First-principles data

Task: estimate the optB88-vdW//rev-vdW-DF2 result for the reaction Mo((CH3)3CN)2(N(CH3)2)2(g) + 2 SiH4(g) → MoSi2(s) + 2 (CH3)3CNH2(g) + 2 CH3NCH2(g) + 3 H2(g) (remark: this method missed its lab check, putting depositions too far uphill).
Answer: ΔE_elec of reaction -0.20 eV, free energy of reaction, ΔGr, at 200 °C and a partial pressure of 1 bar for each gas -2.73 eV, free energy of reaction, ΔGr, at 300 °C and a partial pressure of 1 bar for each gas -3.25 eV and free energy of reaction, ΔGr, at 400 °C and a partial pressure of 1 bar for each gas -3.76 eV